Computed values

At the r2SCAN+rVV10//rev-vdW-DF2 level, the reaction Ru(acac)3* + O* → Ru(CH3C(O)CHC(CH2)O)(acac)2* + OH* on Ru(0001) (acac: acetylacetonate) (remark: this method puts whole depositions too far uphill; an adsorbed state has a lower form, perhaps behind a barrier; close to its periodic image, so may depend on the cell's size) shows a surface reaction energy ΔE, each adsorbate in its own cell of -1.53 eV.